Calculated properties

Calculations on a C atom (in C14H18Ru; bonded to 2 H and 2 C; one of 2 alike) of reacted Ru(EtCp)2 (rearranged) on clean Ru(0001) (coverage 0.99 × 10¹⁴ cm⁻²) with RPBE ΔSCF on r2SCAN+rVV10 geometries (remark: not checked against measurements; other products may be lower; the hole is probably overscreened in this small cell; a charge-transfer final state, so the main line may lie higher) yield a core-level C 1s binding-energy shift (relative to C bonded to 2 H and 2 C in gaseous Ru(EtCp)2, after adding the adsorbate-free surface's work function) of 0.15 eV. Calculations on a C atom (in CH3O; bonded to 3 H and O) of the adsorbed product of the step MeOH → OMe* + H* (MeOH dissociates at a bond to H) on bare InAs(110) (coverage 0.64 per nm²) with PBEsol ΔSCF on r2SCAN+rVV10 geometries (remark: not checked against measurements; the product may have lower forms) yield a core-level C 1s binding-energy shift (relative to C bonded to 3 H and O in gaseous MeOH) of -2.51 eV. Calculations on a C atom (in C2H6ClSi; bonded to 3 H and Si; C-Si 1.88 Å) of reacted SiMe2Cl2 (split into C2H6ClSi (on O) and Cl (on Al)) on bare alpha-Al$_{2}$O$_{3}$ (0001) (coverage 0.73 × 10¹⁴ cm⁻²) with PBEsol ΔSCF on r2SCAN+rVV10 geometries (remark: not checked against measurements; other products may be lower) yield a core-level C 1s binding-energy shift (relative to C bonded to 3 H and Si in gaseous SiMe2Cl2) of -1.00 eV. Calculations on a C atom (bonded to O and 2 C, and to Mo of the surface; C-O 1.42 Å, C-C 1.47 to 1.51 Å, C-surface Mo 2.36 Å; one of 2 alike) of intact adsorbed Ru(acac)3 on clean Mo(110) (coverage 0.65 × 10¹⁴ cm⁻²) with PBEsol ΔSCF on r2SCAN+rVV10 geometries (remark: not checked against measurements; partly dissociated, with a bond stretched by over 18%; at best metastable, as a reacted form is lower) yield a core-level C 1s binding-energy shift (relative to C bonded to 4 H in gaseous CH4, after adding the adsorbate-free surface's work function) of -0.48 eV. With PBEsol ΔSCF on r2SCAN+rVV10 geometries, we obtain for a C atom (bonded to H and 2 C) of intact adsorbed acetylacetone (enol) on hydroxylated ($\bar{1}$11) surface of monoclinic HfO$_{2}$ (2.3 terminal OH/nm², 2.3 bridging OH/nm², 2.3 H$_{2}$O/nm²) (coverage 0.76 × 10¹⁴ cm⁻²) (remark: not checked against measurements; at best metastable, as a reacted form is lower) a core-level C 1s binding-energy shift (relative to C bonded to H and 2 C in gaseous Hacac) of 0.14 eV. With PBEsol ΔSCF on r2SCAN+rVV10 geometries, we obtain for a C atom (in C4H10AlO; bonded to H, O and 2 C) of reacted AlMe2(OiPr) (split into C4H10AlClO (with Cl from the slab, with no bond to the surface) and CH3 (on Ge)) on Si0.5Ge0.5(100)-(2×1), with one Cl on each dimer atom (coverage 0.82 per nm²) (remark: not checked against measurements; one random arrangement of the alloy; other products may be lower) a core-level C 1s binding-energy shift (relative to C bonded to H, O and 2 C in gaseous AlMe2(OiPr)) of -0.72 eV. Calculations on a C atom (bonded to H and 2 C; one of 4 alike) of intact adsorbed MgCp2 on bare, unpassivated (10$\bar{1}$0) GaN (coverage 1.01 × 10¹⁴ cm⁻²) with HSE06 ΔSCF on r2SCAN+rVV10 geometries (remark: not checked against measurements; partly dissociated, with a bond stretched by over 18%) yield a core-level C 1s binding-energy shift (relative to C bonded to H, 2 C and Mg in gaseous MgCp2) of -0.56 eV. With PBEsol ΔSCF on r2SCAN+rVV10 geometries, we obtain for a C atom (in a molecule with no bond to the surface; bonded to H, 2 C and Ru; one of 5 alike) of intact adsorbed (2,4-dimethylpentadienyl)(ethylcyclopentadienyl)ruthenium on β-Si$_{3}$N$_{4}$(0001) surface with 6.0 NH$_{2}$ and 6.0 NH groups per nm² (coverage 0.67 × 10¹⁴ cm⁻²) (remark: not checked against measurements) a core-level C 1s binding-energy shift (relative to C bonded to H, 2 C and Ru in gaseous Ru(EtCp)(dmpd), a mean over 5 such atoms) of -0.60 eV. With r2SCAN ΔSCF on r2SCAN+rVV10 geometries, we obtain for a C atom (bonded to 3 H and Si; one of 6 alike) of intact adsorbed SiMe3(NHSiMe3) on bare Pnma-NiSi(010) (shortest cell edge along b) (coverage 0.44 × 10¹⁴ cm⁻²) (remark: not checked against measurements; the thin slab distorts; the surface is metastable, as it has a lower form; at best metastable, as a reacted form is lower) a core-level C 1s binding-energy shift (relative to C bonded to 3 H and Si in gaseous SiMe3(NHSiMe3), after adding the adsorbate-free surface's work function) of -0.78 eV, an initial-state part of the C 1s shift (relative to C bonded to 3 H and Si in gaseous SiMe3(NHSiMe3), after adding the adsorbate-free surface's work function) of 1.60 eV and a final-state (screening) part of the C 1s shift (relative to C bonded to 3 H and Si in gaseous SiMe3(NHSiMe3), after adding the adsorbate-free surface's work function) of -2.38 eV. With r2SCAN ΔSCF on r2SCAN+rVV10 geometries, we obtain for a C atom (in C9H17N2O3Zr; bonded to 3 H and N; one of 3 alike) of the adsorbed product of the step O-Zr(C5H5)(NMe2)2* + O3 → O-Zr(C5H5)(NMe2)(NMeCH2-OOOH)* (earlier: ZrCp(NMe2)3 binds at O-H and loses NMe2 as HNMe2) on OH-terminated m-ZrO$_{2}$($\bar{1}$11) (4.5 bridging OH nm⁻²) (coverage 0.75 × 10¹⁴ cm⁻²) (remark: not checked against measurements; the product may have lower forms) a core-level C 1s binding-energy shift (relative to C bonded to 3 H and N in gaseous ZrCp(NMe2)3) of -0.87 eV, an initial-state part of the C 1s shift (relative to C bonded to 3 H and N in gaseous ZrCp(NMe2)3) of 0.33 eV and a final-state (screening) part of the C 1s shift (relative to C bonded to 3 H and N in gaseous ZrCp(NMe2)3) of -1.20 eV. With PBEsol ΔSCF on r2SCAN+rVV10 geometries, we obtain for a C atom (bonded to 2 H and 2 C; C-C 1.51 to 1.52 Å) of intact adsorbed BuSH on clean W(110) (coverage 0.88 × 10¹⁴ cm⁻²) (remark: not checked against measurements; at best metastable, as a reacted form is lower) a core-level C 1s binding-energy shift (relative to C bonded to 2 H and 2 C in gaseous BuSH, 1.52 and 1.53 Å from its heavy neighbours, after adding the adsorbate-free surface's work function) of -0.89 eV. Calculations on a C atom (in C10H8Mg; bonded to H, 2 C and Mg; one of 5 alike) of reacted MgCp2 (split into C10H8Mg (on Ta) and 2 × H (on Ta)) on clean Ta(110) (coverage 0.81 × 10¹⁴ cm⁻²) with r2SCAN ΔSCF on r2SCAN+rVV10 geometries (remark: not checked against measurements; other products may be lower) yield a core-level C 1s binding-energy shift (relative to C bonded to H, 2 C and Mg in gaseous MgCp2, after adding the adsorbate-free surface's work function) of -0.66 eV, an initial-state part of the C 1s shift (relative to C bonded to H, 2 C and Mg in gaseous MgCp2, after adding the adsorbate-free surface's work function) of 1.68 eV and a final-state (screening) part of the C 1s shift (relative to C bonded to H, 2 C and Mg in gaseous MgCp2, after adding the adsorbate-free surface's work function) of -2.34 eV. With RPBE ΔSCF on r2SCAN+rVV10 geometries, we obtain for a C atom (bonded to H and 2 C, and to Ru of the surface; one of 3 alike) of intact adsorbed pyridine on bare, unpassivated (110) RuAl (coverage 1.00 × 10¹⁴ cm⁻²) (remark: not checked against measurements) a core-level C 1s binding-energy shift (relative to C bonded to H and 2 C in gaseous pyridine, a mean over 3 such atoms, after adding the adsorbate-free surface's work function) of -1.95 eV. With PBEsol ΔSCF on HSE06 geometries, we obtain for a C atom (bonded to 4 Si at 1.86 to 1.93 Å; 3.7 Å from the defect's centre; 3.8 Å into the 4H-SiC from the interface) at interstitial H (charge -1; 6.8 Å into the 4H-SiC from the interface) in a stack of nitrided SiO$_{2}$/4H-SiC(11$\bar{2}$0) (remark: atoms' shifts narrowly missed their lab check; one small model of the interface) a core-level C 1s binding-energy shift (relative to the mean line inside the 4H-SiC without the defect) of -0.56 eV, an initial-state part of the C 1s shift (relative to the mean line inside the 4H-SiC without the defect) of -0.57 eV and a final-state (screening) part of the C 1s shift (relative to the mean line inside the 4H-SiC without the defect) of 0.01 eV. Calculations on a C atom (in C2F3O2; bonded to 3 F and C) of the adsorbed product of the step OH* + CF3COOH → O2CCF3* + H2O on rutile SnO$_{2}$(110) bearing terminal and bridging OH at 4.7 and 4.7 nm⁻² respectively (coverage 0.78 × 10¹⁴ cm⁻²) with HSE06 ΔSCF on r2SCAN+rVV10 geometries (remark: not checked against measurements; the product may have lower forms) yield a core-level C 1s binding-energy shift (relative to C bonded to 3 F and C in gaseous CF3COOH) of -1.86 eV. Calculations on a C atom (bonded to 3 H and N; one of 2 alike) of intact adsorbed SiH3(NMe2) on bare, unpassivated (10$\bar{1}$0) AlN (coverage 1.08 × 10¹⁴ cm⁻²) with r2SCAN ΔSCF on r2SCAN+rVV10 geometries (remark: not checked against measurements; at best metastable, as a reacted form is lower) yield a core-level C 1s binding-energy shift (relative to C bonded to 3 H and N in gaseous SiH3(NMe2)) of -1.22 eV, an initial-state part of the C 1s shift (relative to C bonded to 3 H and N in gaseous SiH3(NMe2)) of 0.21 eV and a final-state (screening) part of the C 1s shift (relative to C bonded to 3 H and N in gaseous SiH3(NMe2)) of -1.43 eV. Calculations on a C atom (in C7H19N2Sn; bonded to H, 2 C and Sn) of the adsorbed product of the step O-H* + Sn(iPr)(NMe2)3 → O-Sn(iPr)(NMe2)2* + HNMe2 on hydroxylated wurtzite ZnO(0001), with 5.6 bridging OH per nm² (coverage 0.92 per nm²) with HSE06 ΔSCF on r2SCAN+rVV10 geometries (remark: not checked against measurements; the slab has an unscreened polarization field; the product may have lower forms) yield a core-level C 1s binding-energy shift (relative to C bonded to H, 2 C and Sn in gaseous Sn(iPr)(NMe2)3) of -1.78 eV. Calculations on a C atom (bonded to 2 H and 2 C; one of 2 alike) of intact adsorbed tricarbonyl(1,3-cyclohexadiene)ruthenium on clean Cu(111) (coverage 1.14 × 10¹⁴ cm⁻²) with r2SCAN ΔSCF on r2SCAN+rVV10 geometries (remark: not checked against measurements; partly dissociated, with a bond stretched by over 18%; at best metastable, as a reacted form is lower; a charge-transfer final state, so the main line may lie higher) yield a core-level C 1s binding-energy shift (relative to C bonded to 2 H and 2 C in gaseous Ru(chd)(CO)3, after adding the adsorbate-free surface's work function) of -0.91 eV and a final-state (screening) part of the C 1s shift (relative to C bonded to 2 H and 2 C in gaseous Ru(chd)(CO)3, after adding the adsorbate-free surface's work function) of -1.71 eV. Calculations on a C atom (in a molecule with no bond to the surface; bonded to 2 H, N and C) of intact adsorbed HNEtMe on amorphous SiO2 with 4.1 OH per nm² (coverage 0.69 per nm²) with r2SCAN ΔSCF on r2SCAN+rVV10 geometries (remark: not checked against measurements; one small patch, and a learned potential made the glass; the surface is metastable, as it has a lower form; at best metastable, as a reacted form is lower) yield a core-level C 1s binding-energy shift (relative to C bonded to 2 H, N and C in gaseous HNEtMe) of 0.13 eV, an initial-state part of the C 1s shift (relative to C bonded to 2 H, N and C in gaseous HNEtMe) of 0.95 eV and a final-state (screening) part of the C 1s shift (relative to C bonded to 2 H, N and C in gaseous HNEtMe) of -0.82 eV. Calculations on a C atom (bonded to 3 H and N; one of 4 alike) of intact adsorbed Hf(NEtMe)4 on bare, unpassivated (100) MgO (coverage 0.71 × 10¹⁴ cm⁻²) with PBEsol ΔSCF on r2SCAN+rVV10 geometries (remark: not checked against measurements) yield a core-level C 1s binding-energy shift (relative to C bonded to 3 H and N in gaseous Hf(NEtMe)4, a mean over 4 such atoms) of -0.90 eV. With PBEsol ΔSCF on r2SCAN+rVV10 geometries, we obtain for a C atom (bonded to H, 2 C and Hf; one of 5 alike) of intact adsorbed HfCp(NMe2)3 on bare, unpassivated (110) NiAl (coverage 1.08 × 10¹⁴ cm⁻²) (remark: not checked against measurements; the hole is probably overscreened in this small cell; a charge-transfer final state, so the main line may lie higher) a core-level C 1s binding-energy shift (relative to C bonded to H, 2 C and Hf in gaseous HfCp(NMe2)3, after adding the adsorbate-free surface's work function) of 0.28 eV. Calculations on C on As's site next to interstitial H in zinc-blende AlAs in F-43m (charge -2, atom: C with 4 Al at 1.97 to 2.02 Å, part of the defect) with PBEsol ΔSCF on r2SCAN geometries (remark: such values missed their lab check; one k-point can split like atoms by about 0.3 eV) yield a core-level C 1s binding-energy shift (relative to C on As's site at charge -1) of -0.70 eV. Calculations on a C atom (bonded to H and 2 C; one of 4 alike) of intact adsorbed benzotriazole on clean c-TaN(100) with a distorted structure (coverage 0.65 × 10¹⁴ cm⁻²) with PBEsol ΔSCF on r2SCAN+rVV10 geometries (remark: not checked against measurements; the thin slab distorts; the surface is metastable, as it has a lower form; the slab is probably too thin, so it may be 0.4 eV off) yield a core-level C 1s binding-energy shift (relative to C bonded to H and 2 C in gaseous benzotriazole, a mean over 4 such atoms, after adding the adsorbate-free surface's work function) of -2.32 eV. Calculations on a C atom (in C3H9Pt; bonded to 3 H and Pt; C-Pt 2.20 Å) of reacted Pt(MeCp)Me3 (split into C3H9Pt (on Al) and C6H7 (on Al)) on clean Al(111) (coverage 0.91 × 10¹⁴ cm⁻²) with PBEsol ΔSCF on r2SCAN+rVV10 geometries (remark: not checked against measurements; other products may be lower) yield a core-level C 1s binding-energy shift (relative to C bonded to 3 H and Pt in gaseous Pt(MeCp)Me3, after adding the adsorbate-free surface's work function) of -1.34 eV. Calculations on a C atom (bonded to O and 2 C, and to O of the surface) of intact adsorbed hexafluoroacetylacetone (enol) on bare β-Ga2O3(010) (coverage 0.73 per nm²) with r2SCAN ΔSCF on r2SCAN+rVV10 geometries (remark: not checked against measurements; the surface is metastable, as it has a lower form; at best metastable, as a reacted form is lower; a bond of the surface opens) yield a core-level C 1s binding-energy shift (relative to C bonded to O and 2 C in gaseous Hhfac, 1.23, 1.43 and 1.54 Å from its heavy neighbours) of 0.09 eV, an initial-state part of the C 1s shift (relative to C bonded to O and 2 C in gaseous Hhfac, 1.23, 1.43 and 1.54 Å from its heavy neighbours) of 1.21 eV and a final-state (screening) part of the C 1s shift (relative to C bonded to O and 2 C in gaseous Hhfac, 1.23, 1.43 and 1.54 Å from its heavy neighbours) of -1.12 eV. Calculations on a C atom (in C6H18N3Ti; bonded to 3 H and N; one of 6 alike) of the adsorbed product of the step O-H* + Ti(NMe2)4 → O-Ti(NMe2)3* + HNMe2 on 4H-SiC(0001), with one OH on each top Si atom (coverage 1.02 per nm²) with r2SCAN ΔSCF on r2SCAN+rVV10 geometries (remark: not checked against measurements; an idealized termination; the product may have lower forms) yield a core-level C 1s binding-energy shift (relative to C bonded to 3 H and N in gaseous Ti(NMe2)4, a mean over 8 such atoms) of -0.37 eV, an initial-state part of the C 1s shift (relative to C bonded to 3 H and N in gaseous Ti(NMe2)4, a mean over 8 such atoms) of 0.67 eV and a final-state (screening) part of the C 1s shift (relative to C bonded to 3 H and N in gaseous Ti(NMe2)4, a mean over 8 such atoms) of -1.04 eV. With r2SCAN ΔSCF on r2SCAN+rVV10 geometries, we obtain for a C atom (in C5HF6O2; bonded to 3 F and C; one of 2 alike) of reacted hexafluoroacetylacetone (enol) (split into C5HF6O2 (on Y) and H (on O)) on bixbyite-phase Y$_{2}$O$_{3}$(111) after hydroxylation, with 3.1 OH/nm² in bridging positions (coverage 0.52 × 10¹⁴ cm⁻²) (remark: not checked against measurements; other products may be lower; less sure, as electrons probably drifted into a level that the hole pulls down) a core-level C 1s binding-energy shift (relative to C bonded to 3 F and C in gaseous Hhfac, a mean over 2 such atoms) of -2.03 eV and a final-state (screening) part of the C 1s shift (relative to C bonded to 3 F and C in gaseous Hhfac, a mean over 2 such atoms) of -1.07 eV. With r2SCAN ΔSCF on r2SCAN+rVV10 geometries, we obtain for a C atom (in C11H10Co2O5; bonded to 2 C and 2 Co) of the adsorbed product of the step CCTBA → CO* + C11H10Co2O5* (CCTBA dissociates at its Co-C bond) on clean Pt(111) (coverage 0.94 × 10¹⁴ cm⁻²) (remark: not checked against measurements; the program warned about the relaxation's electronic state; the product may have lower forms) a core-level C 1s binding-energy shift (relative to C bonded to 2 C and 2 Co in gaseous CCTBA, after adding the adsorbate-free surface's work function) of -1.23 eV, an initial-state part of the C 1s shift (relative to C bonded to 2 C and 2 Co in gaseous CCTBA, after adding the adsorbate-free surface's work function) of 0.97 eV and a final-state (screening) part of the C 1s shift (relative to C bonded to 2 C and 2 Co in gaseous CCTBA, after adding the adsorbate-free surface's work function) of -2.20 eV.